| compound | space group | case | method | remark | result |
|---|---|---|---|---|---|
| wet-chemical Si-Si bond oxidation by aqueous peracetic acid in a Si(SiH3)(OH)F-SiH3 cluster representing silicon | - | microsolvated by 3 additional H2O, c(etchant) = 1 mol/L, oxidation in multiple steps | LC-ωPBE-D3(BJ)/SMD//B3LYP-D4 | this method missed its lab check | Gibbs energy of the reactant complex relative to the separated reactants (25 °C) 16.1 kJ/mol; Gibbs energy of the first transition state relative to the separated reactants (Si-O forms and H transfer, 25 °C) 45.7 kJ/mol; Gibbs energy of the intermediate relative to the separated reactants (adduct, 25 °C) 46.4 kJ/mol; Gibbs energy of the second transition state relative to the separated reactants (Si-O forms, Si-Si breaks and O-O breaks, 25 °C) 77.3 kJ/mol; Gibbs energy of the product complex relative to the separated reactants (25 °C) -527.1 kJ/mol |
| uncovered (111) face of copper | - | S atom (bonded to 2 C, and to Cu of the surface) of intact adsorbed thiophene, adsorbate coverage of 1.14 per nm² | PBEsol ΔSCF on r²SCAN+rVV10 geometries | not checked against measurements | core-level S 2p3/2 binding-energy shift (relative to S bonded to 2 C in gaseous thiophene, after adding the adsorbate-free surface's work function) -0.79 eV |
| added Zn atom in a-TaC | - | initial guess: largest voids, structure relaxed, mean across sites | RPBE on r²SCAN geometries | the same calculation in r2SCAN missed its lab check; a learned potential made the glass; the glass settled further at some sites; other atoms move most in some hops; single hops understate the barrier to diffusion | barrier of the easiest single hop 1.57 eV; solution energy at the easiest hop's saddle (against bulk Zn) 1.96 eV |
| amorphous TiO2 film surface with an areal OH density of 4.1/nm² | - | H2 adsorbed on a full inhibitor layer of aniline (bound by aniline + OH* → C6H6N* + H2O; 2.7 per nm²), slab cell with a surface area of 1.46 nm² | r²SCAN+rVV10 | one patch of a glass that a learned potential made | shortest distance from the molecule's H to the surface's Ti 3.31 Å; net Bader charge of the adsorbed molecule 0.00 e |
| amorphous Al2O3 film on amorphous SiO2 | - | Al atom (bonded to 4 O at 1.75 to 1.81 Å; 4.8 Å into the amorphous Al2O3 from the interface) in a stack | PBEsol ΔSCF on HSE06 geometries | atoms' shifts narrowly missed their lab check; one small model of the interface; the frozen core made Al's shifts 12% off in test molecules | core-level Al 2p binding-energy shift (relative to the mean line inside the amorphous Al2O3) 0.32 eV; initial-state part of the Al 2p shift (relative to the mean line inside the amorphous Al2O3) 0.29 eV; final-state (screening) part of the Al 2p shift (relative to the mean line inside the amorphous Al2O3) 0.03 eV |
| gaseous OsI3⁺ | - | triplet, cation of: osmium triiodide | PBE0-D3(BJ)//ωB97X-D3(BJ) | the singlet is spin-contaminated, so the true gap is probably about twice this | electronic energy of the singlet relative to the triplet 0.32 eV |
| a-InGaZnO4 obtained at a quenching rate of 3 K ps⁻¹ | - | Zn atom (neighbours O at 1.97, 2.05, 2.14 and 2.32 Å; H at 1.65 Å; nearest metal Zn at 2.70 Å; 1.65 Å from the defect) at interstitial H (charge -1; as H on metal; nearest metals Zn at 1.6 Å, Zn at 1.8 Å, Ga at 3.0 Å, Zn at 3.4 Å and Zn at 3.4 Å) | LAK on r²SCAN geometries | such values missed their lab check; a learned potential made the glass; usually not the lowest form at this charge; includes a lasting rearrangement of the glass | quadrupole coupling C_Q of ⁶⁷Zn 21.2 MHz; field-gradient asymmetry η 0.67 |
| Si dangling bond (backed by three O) with Al in place of the Si near the interface of SiO2 on Si(001) | - | 3.1 Å from interface 1 on the amorphous SiO2 side | r2SCAN | one site in one model; not checked against measurements | passivation reaction energy (negative if exothermic) exchanging atoms with fcc Al and Si (Fermi level at mid-gap of Si) -1.66 eV |
| hexagonal lanthanum oxide | - | substitutional Sc on the La site | r2SCAN | this charge state isn't settled | distance from the Sc atom to its nearest neighbour, O (charge -2) 2.00 Å; displacement of the Sc atom from the lattice site (charge -2) 0.47 Å |
| bare W(110) | - | reaction MoOCl4 → MoOCl3* + Cl* at a full inhibitor layer of acetylacetone (enol) (bound by Hacac → C5H7O2* + ½ H2; 2.7 per nm²), less one molecule per cell,, 1.48 nm² cell | r²SCAN+rVV10 | not checked against measurements; other bonds change too | reaction energy (from the separated reactants to the adsorbed products) -6.28 eV |
| amorphous HfO2 film surface with an areal OH density of 6.7/nm² | - | reaction C5H13O3Si* + H2 → C5H14O3Si + H* at a full inhibitor layer of trimethoxy(propyl)silane (bound by Si(nPr)(OMe)3 + H* → SiC5H13O2* + CH4O; 2.5 per nm²), 1.19 nm² periodic slab, gas held at 10 Pa | transition-state theory on HSE06-D3(BJ)//r²SCAN+rVV10 | r2SCAN+rVV10 missed its lab check on layers' densities and losses; one patch of a glass that a learned potential made; the reference surface relaxed to a lower form; with estimated vibrations | Arrhenius activation energy of desorption of the gaseous product (250 °C) 1.04 eV; log10 of the rate constant of desorption of the gaseous product in s⁻¹ (250 °C) 11.3 |
| splitting of adsorbed CO into adsorbed carbon and adsorbed O on Si-terminated TaSi2(10-12) | - | - | rev-vdW-DF2 | this method missed its lab check | activation barrier from the adsorbed reactant 1.03 eV; energy of the transition state relative to the gas-phase reactant -0.40 eV |
| the aqueous cleavage of the Si-N bond of Si(NH2)3-NHBH2 (a cluster model of SiBN) by HF with H3O⁺ | - | 3 further explicit waters, etchant at 1 mol/L, its parts already together, associative path | ωB97M-V/C-PCM//B3LYP-D4 | this method missed its lab check | Gibbs energy of the reactant complex relative to the separated reactants (25 °C) -29.2 kJ/mol; Gibbs energy of the first transition state relative to the separated reactants (Si-O forms, 25 °C) -27.0 kJ/mol; Gibbs energy of the first intermediate relative to the separated reactants (adduct, 25 °C) -39.0 kJ/mol; Gibbs energy of the second intermediate relative to the separated reactants (adduct, 25 °C) -98.8 kJ/mol; Gibbs energy of the third transition state relative to the separated reactants (2 H transfers, 25 °C) -71.9 kJ/mol; Gibbs energy of the third intermediate relative to the separated reactants (adduct, 25 °C) -98.4 kJ/mol |
| α-quartz silica | P3221, no. 154 | Ga–H complex (Ga_Si–H_i), total magnetic moment 0 μB for q = 0 and 1 μB for q = -1 | DD-r²SCAN | it has rearranged away from the named sites; one charge is never the lowest (negative U); such values missed their lab check | vertical photoionization energy (electron release from charge -1) 4.47 eV; vertical emission energy if radiative (hole capture at charge -1) 6.11 eV |
| Al8Mo3 | C2/m | interstitial Al, in an open site, not as a dumbbell, lowest such form found, cell with β = 101° | PBEsol + dilute-defect thermodynamics | not checked against measurements | effective (Arrhenius) formation energy at 300 °C (stoichiometric crystal) 3.81 eV; effective (Arrhenius) formation energy at 300 °C (0.2 at.% excess Al) 3.31 eV; effective (Arrhenius) formation energy at 300 °C (0.2 at.% excess Mo) 4.27 eV |
| (0001)-oriented AlN with NH2 (θ = 0.75) and NH3 (θ = 0.25) preadsorbed on separate top Al atoms, plus HF adsorbed at an areal density of 8.0 × 10¹⁴ cm⁻² | - | A = 1.00 nm² per surface cell | r²SCAN+rVV10 | from a provisional projection; the polar slab has an unscreened field | mean F-Al ICOHP (added F bonded to 1 Al) -7.30 eV; mean F-Al bond order ICOBI (added F bonded to 1 Al) 0.56 |